{"compound": "Pca2₁ ZrO2 with 18.8% Sb on cation sites, compensated by vacancies on 4.69% of O sites", "system": "unstressed, one Zr26Sb6O61 SQS, uniform polarization inversion, SA-type oxygen displacement across the cation planes, Pbcm structure on the path", "method": "DFT-PBEsol", "remark": "the same calculation in r2SCAN+rVV10 missed its lab check; real films switch at far lower fields", "intrinsic coercive field from the path's steepest slope (forward) [MV/cm]": 16.9, "intrinsic coercive field from the path's steepest slope (backward) [MV/cm]": 10.5}
{"compound": "a-HfO2 slab with 6.7 surface OH per nm²", "system": "reaction O-[C5H13O2Si]* + Hf(NEtMe)4 → O-Hf(NEtMe)3* + [C5H13O2Si]NEtMe* (Hf(NEtMe)4 = tetrakis(ethylmethylamido)hafnium) at a full inhibitor layer of trimethoxy(propyl)silane (bound by Si(nPr)(OMe)3 + H* → SiC5H13O2* + CH4O; 2.5 per nm²), less one molecule per cell,, surface cell area 1.19 nm², p = 10 Pa", "method": "transition-state theory on ωB97M-V//r²SCAN+rVV10", "remark": "not checked against measurements; a by-product's leaving isn't counted; an unconfirmed saddle; crowded by its periodic images; one patch of a glass that a learned potential made; other bonds change too; the product can fall back, so it assumes a further step that takes 1 s; with estimated vibrations", "log10 of the net rate per site in s⁻¹, ignoring competing reactions (150 °C)": -15.7, "log10 of the net rate per site in s⁻¹, ignoring competing reactions (250 °C)": -16.6, "log10 of the net rate per site in s⁻¹, ignoring competing reactions (350 °C)": -17.2}
{"compound": "N_O in an amorphous-HfO2 stack between W(110) electrodes carrying 6.2×10¹⁴ additional O per cm²", "system": "distance to the outermost electrode plane 1.3 Å, interface 1, neighbours: 1 Hf, 2 W, sheet density 8.8×10¹³ cm⁻²", "method": "LAK", "remark": "one site in one model; not checked against measurements", "formation energy at the electrode's Fermi level (against N2 molecules and O2 molecules) [eV]": 2.16}
{"compound": "SiH* on O-precovered Ru(0001), 11.8 O nm⁻²", "system": "A = 1.02 nm²", "method": "optB88-vdW//rev-vdW-DF2", "remark": "the same calculation in rev-vdW-DF2 missed its lab check on clean surfaces", "formation energy (against SiH4(g) and H2(g)) [eV]": -0.52, "change in adsorption energy from the clean surface (positive if weaker) [eV]": 0.99}
{"compound": "bare W(110)", "system": "reaction Hf(NEtMe)4 → Hf(NEtMe)3* + NEtMe* (Hf(NEtMe)4 = tetrakis(ethylmethylamido)hafnium) at a full inhibitor layer of pyridine (bound by pyridine → C5H4N* + ½ H2; 4.7 per nm²), 1.48 nm² cell", "method": "optB88-vdW//r²SCAN+rVV10", "remark": "not checked against measurements; from a constrained structure, not a true saddle; the inhibitors move aside, over an unknown barrier", "transition-state energy (relative to the separated reactants) [eV]": 4.74, "activation barrier (from the adsorbed state) [eV]": 5.68, "shift of the transition-state energy by the inhibitor (inhibited less uninhibited surface, each at its best site) [eV]": 7.42}
{"compound": "rock-salt GaN doped with 33.3 at.% Sc (cation basis)", "system": "σ = 0, single SQS configuration, Ga32Sc16N48", "method": "HSE06 on r²SCAN+rVV10 geometries", "remark": "not checked against measurements", "highest filled level relative to the wurtzite phase's (aligned at the anions) [eV]": 0.61, "lowest empty level relative to the wurtzite phase's (aligned at the anions) [eV]": -0.07}
{"compound": "gaseous Si(NH2)(OMe)3", "system": "name: aminotrimethoxysilane", "method": "PBE0-D3(BJ)//ωB97X-D3(BJ)", "remark": "not checked against measurements", "vertical ionization energy [eV]": 9.47, "adiabatic ionization energy [eV]": 8.81}
{"compound": "one Fe atom on free-standing pristine monolayer 1T-PtSe2", "system": "at its deepest site", "method": "r²SCAN+rVV10", "distance from the sheet's mid-plane [Å]": 0.87, "Bader charge of Fe [e]": 1.07, "Hirshfeld moment of Fe [μB]": 3.71, "net spin moment [μB]": 6, "shortest Fe-Pt distance [Å]": 2.38, "shortest Fe-Se distance [Å]": 2.38}
{"compound": "Hf0.5Zr0.5O2 (Pca2₁)", "system": "+2% biaxial strain relative to the polar phase's (001) plane, lowest-energy orientation for this phase, one Hf16Zr16O64 SQS cell", "method": "HSE06 on r²SCAN+rVV10 geometries", "remark": "not checked against measurements", "energy relative to the polar Pca21 film [meV per formula unit]": -11.6}
{"compound": "otherwise H-covered Si(001)-2×1", "system": "reaction Br* + H* → HBr(g) (recombinative desorption) at neighbouring atoms of two dimers in one row (Si-Br and Si-H), 2.36 nm² cell", "method": "HSE06-D3(BJ)//r²SCAN+rVV10", "remark": "not checked against measurements", "reaction energy (to the separated products) [eV]": 3.27, "reaction energy (to the adsorbed products, before desorption) [eV]": 2.92, "desorption energy of the gaseous product [eV]": 0.35}
{"compound": "amorphous Al2O3 with no terminating surface groups", "system": "bis(ethylcyclopentadienyl)ruthenium adsorbed, supercell area of 1.11 nm²", "method": "HSE06-D3(BJ)//r²SCAN+rVV10", "remark": "not checked against measurements; includes a rearrangement of the surface; one patch of a glass that a learned potential made", "molecular adsorption energy (negative if bound) [eV]": -1.77}
{"compound": "parallel bilayer of SnSe2 sliding from AbC AbC to AbC BcA stacking", "system": "stacking listed bottom to top, anions in uppercase", "method": "DFT (LDA)", "remark": "not checked against measurements; the LDA lacks long-range dispersion", "interlayer binding energy (in AbC AbC stacking) [meV/Å²]": 13.83}
{"compound": "amorphous In-Zn oxide (In:Zn = 1:2)", "system": "Zn atom (bonded to 4 O; 2.47 Å from the defect) at interstitial H (charge +1; as a hydroxyl; nearest metals Zn at 2.5 Å, In at 2.5 Å, In at 2.7 Å, In at 2.7 Å and In at 2.8 Å)", "method": "DFT-r2SCAN", "remark": "not checked against measurements; a learned potential made the glass; without the cell's charged background, about 0.2 eV higher per unit of positive charge; with the core hole its sign may differ", "initial-state Zn 1s binding-energy shift (relative to its element's mean in the defect-free film) [eV]": -0.07, "initial-state Zn 1s binding-energy shift (relative to the same atom without the defect) [eV]": 0.26}
{"compound": "anatase polymorph of TiO2 doped substitutionally with 2 La (for Ti) and interstitially with 2 Li per 8 formula units", "system": "energetically most favorable arrangement found, stress-free cell (P-1), referred to ideal anatase axes with a ≤ b, mechanically clamped single-domain response at 0 K", "method": "DFT (LDA)", "remark": "the same calculation in r2SCAN+rVV10 missed its lab check; the anatase cell is partly reconstructed", "lowest principal static permittivity": 25.6, "middle principal static permittivity": 36.5, "highest principal static permittivity": 53.7}
{"compound": "rutile cell of 8 TiO2 formula units with 1 Ti replaced with Mg and 1 O atom removed", "system": "lowest-energy configuration found, (110) film coherently strained to IrO2, space group Cm, ideal rutile axes with a ≤ b, single domain at 0 K and constant strain", "method": "DFT-PBEsol", "remark": "the same calculation in r2SCAN+rVV10 missed its lab check; functionals disagree on whether it's polar; for one orientation of the dopants; the cell is polar, so this may be a frozen ferroelectric's response; its symmetry isn't settled; undoped rutile TiO2 comes out much too soft", "lower bound on the mean static permittivity": 68, "static permittivity normal to the film": 73.8, "lower bound on the static permittivity along a": 77, "lower bound on the static permittivity along b": 77, "static permittivity along c": 49.5}
{"compound": "H interstitial in amorphous In-Ga-O (In:Ga = 1:5)", "system": "sample #2, 180 atoms", "method": "HSE06 (relaxed in HSE06) + transition-state theory with r²SCAN prefactors", "remark": "a learned potential made the glass; the activation energy is too high, to judge by measurements", "activation energy of the defect's diffusivity (charge +1, 100 to 400 °C) [eV]": 1.26, "log10 of the diffusivity's Arrhenius prefactor in cm²/s (charge +1, 100 to 400 °C)": -2.4}